Crystal, Space group, Case, Functional, Calculated VBM–CBM gap [eV], expt.
Y6TaNbO14, C2/m, "(010) biaxial strain, ε = +1.5%", r²SCAN, 3.36, -
Mo2VWS8, P-6m2, -, r²SCAN+rVV10, 0.00, -
RuCo5, P2/m, uniaxial strain ∥ [010]: +1%, r²SCAN, 0.00, -
fluorite-type silicon dioxide, -, -, PW91, 2.07, SiO2 (phase not stated): band gap = 9.0 eV (indirect)